First-principles data

bare α-Al2O3(0001), surface O atom (bonded to 3 Al, and to In of the adsorbate; 0.2 Å below the adsorbate-free surface's top heavy atom; one of 3 alike) beside reacted InMe3 (split into CH3In (on O) and 2 × CH3 (on Al)), coverage 0.73 per nm² by r2SCAN+rVV10 (remark: other products may be lower) → shortest bond length O-Al 1.78 Å, longest bond length O-Al 1.98 Å, bond length O-In (to the adsorbate) 2.17 Å